{"compound": "the gas-phase ion-pair formation e⁻ + SiH2FI → SiH2F⁺ + I⁻ + e⁻", "method": "B2GP-PLYP-D3(BJ)//ωB97X-D3(BJ)", "remark": "not checked against measurements", "thermochemical threshold at 0 K [eV]": 8.37}